Simulation summary

According to r2SCAN on r2SCAN+rVV10 geometries, a Si atom (in Cl3Si; bonded to 3 Cl, and to C of the surface) of reacted SiCl4 (split into Cl3Si (on C) and Cl (on C)) on unpassivated diamond (100) 2×1 with symmetric dimers (coverage 0.99 × 10¹⁴ cm⁻²) (remark: other products may be lower) has a Q_Bader of Si (ground state) of 2.81 e, an atoms-in-molecules (AIM) charge on Si with the core vacancy present and its charge counted of 2.01 e and an increase in the adsorbate's Bader electron population with the core hole (an overestimate of the charge transfer) of 0.76.
According to DD-r2SCAN, Ca_Y in C-type Y2O3 (on Y bonded to 6 O at 2.28 Å on average, magnetization 2 μB per cell at charge +1 and 1 μB per cell at charge 0) (remark: the same atoms are lower as another defect; the host also self-traps holes; from an extrapolated curve; such barriers missed their lab check, and real ones can be far lower) has a classical hole trapping barrier from configuration-coordinate potential energy curves, defect charge 0 before capture of 0.00 eV and a Marcus-theory energy barrier to hole capture, initial charge 0 of 0.01 eV.
At the r2SCAN level, an Al vacancy near the Si3N4/Al0.25Ga0.75N interface, polar faces of Al0.25Ga0.75N (3.2 Å into the Al0.25Ga0.75N from interface 1, the metal face, (0001), of Al0.25Ga0.75N against Si3N4, site bonded to 4 N) (remark: one site in one model; a nearby site is lower; a lower state of another sort isn't counted; the defect moves or rebonds away from this site; the same calculation in HSE06 missed its lab check) shows an effective Hubbard correlation energy U of the defect at charge -2 of 0.43 eV.
At the r2SCAN level, H_i-Y_Al in α-Al2O3 (in the q = -1 charge state) (remark: such values missed their lab check, which had only other elements) shows a defect-induced change in the 2p binding energy of one aluminum atom 2.5 Å from the center of the defect (initial-state model, relative to the perfect crystal) of -0.33 eV, a defect-induced change in the 2p binding energy of one aluminum atom 2.9 Å from the center of the defect (initial-state model, relative to the perfect crystal) of -0.37 eV and an Al 2p binding-energy shift from the defect-free crystal in the initial-state approximation (average of 3 atoms 3.0 Å from the defect center) of -0.36 eV.
According to r2SCAN on HSE06 geometries, Nb on Hf's site next to Sn on Hf's site in monoclinic HfO2 (P21/c) (charge 0, spin 1/2, about C1 symmetry, nucleus: O with 1 Nb at 1.98 Å, 1 Hf at 2.09 Å and 1 Sn at 2.12 Å, 1.98 Å from the atom with the most spin) (remark: in a test radical the isotropic part was over 25% off the all-electron value) has a ¹⁷O A_iso of 0.90 MHz and an electron–nuclear dipolar coupling constant T for ¹⁷O (A∥ = A_iso + 2T) of 1.68 MHz.
At the HSE06 level, interstitial H in amorphous InGaZnO4 of low density (5.24 g/cm³) (mean over 4 sites with 1 In + 1 Zn around the site) (remark: a learned potential made the glass; not checked against measurements; in r2SCAN it would probably ionise first at some sites) shows a lowest elementary-step migration energy of metal-bound H to another metal, charge -1 of 0.51 eV.
According to r2SCAN on HSE06 geometries, O_i-W_Hf in ordered Hf0.5Zr0.5O2 (#7) (polar orthorhombic phase, Hf and Zr in alternate (001) planes, charge +1, spin 1/2, about C1 symmetry, nucleus: O with 1 W at 2.04 Å, 2 Zr at 2.15 to 2.34 Å and 1 Hf at 2.49 Å, 2.57 Å from the atom with the most spin) (remark: this charge is never the stable one) has a ¹⁷O quadrupolar coupling constant C_Q of -2.81 MHz and a spin density integrated over the atom's Voronoi cell of 0.015 electrons.
At the PBEsol level, hcp Ru (21-31) twin boundary, Mn segregant (one impurity atom per 0.93 nm²) (remark: only its sign in r2SCAN was checked against measurements) shows a change in ideal work of separation per segregant atom, Rice-Wang thermodynamic model, segregant at its most favourable site on either fracture surface (negative if embrittling) of -0.36 eV.